DFT results

Calculations on a LaPb(001) slab (#141) (11.0 Å slab) with r²SCAN+SOC (remark: doubtful: it includes the strain energy of another functional's geometry) yield a surface energy per unit area of 0.52 J/m2.

With r²SCAN+D3(BJ), we obtain for a sheet of HfZrS2Te2 (C2/m) (2 layers) a cleaving energy of 0.33 J/m2.

Calculations on a freestanding sheet of Sr2SeBr2 (#166) (thickness 1 layer) with HLE17 yield an IP of 8.14 eV.

With hybrid DFT (HSE06), we obtain for an Ag2Al2SSe3(100) slab (#5) (5.4 Å slab) a theoretical bandgap of 2.47 eV.

With MS0, we obtain for yttrium-site cadmium (Cd(Y)) (site 1 of 3) in monoclinic yttria (1 in every 18 substituted) a total spin magnetic moment of the cell of 1 μB and a largest single-site spin moment (m_max) of 0.251 μB.

With hybrid DFT (HSE06), we obtain for a RbGeO6I(11-20) slab (#149) (7.6 Å slab) a theoretical bandgap of 2.83 eV.

Calculations on a sheet of Sn5S8Se2 (C2/m) (1 layer) with r²SCAN+D3(BJ) yield a ⟨dNN⟩ of 2.582 angstrom, a thickness d from the bottommost to the topmost atom of 3.272 angstrom, a unit-cell edge length a of 3.693 angstrom and a unit-cell edge length b of 31.92 angstrom.

With PET-MAD-S 1.6 (machine-learned potential), we obtain for Ta2Nb4MoW5 (Cm) an energy of mixing ΔE_mix (reference states: TaNb2Mo3 and TaNb2W3, both in space group P2/m) of 0.313 meV/atom.

With DFT (r2SCAN), we obtain for a neutral cesium vacancy defect (Vac(Cs)) (site 1 of 3) in ordered Cs1.5K0.5S (#115) (24-atom host supercell) a total spin magnetic moment of the cell of 1 μB and a largest single-site spin moment (m_max) of 0.139 μB.

With r²SCAN+SOC, we obtain for B5PAs2Sb2 (Imm2) an orientationally averaged effective hole mass (harmonic average) of 0.226 m0.

With DFT (r2SCAN), we obtain for nickel-site tantalum (Ta(Ni)) in beta-NiMn (1 in every 16 substituted) an energy of substitution of 1.12 eV.

Calculations on a Pd3Se(100) slab (#63) (3.8 Å slab) with DFT (r2SCAN) yield a ⟨dNN⟩ of 2.363 angstrom, a distance between the top and bottom atomic planes of the slab of 2.772 angstrom and a minimum distance between any two atoms of 2.359 angstrom.